Crystal	Method	ΔE$_{mix}$ (unstrained binary reference) [meV per cation]
S in Al24Ga24N48	HSE (32% exact exchange)	11
sulfur in −2%-strained Al$_{39}$Ga$_9$N$_{48}$	HSE (32% exact exchange)	48
Al$_{26}$Ga$_{22}$N$_{48}$:Ge	HSE (32% exact exchange)	11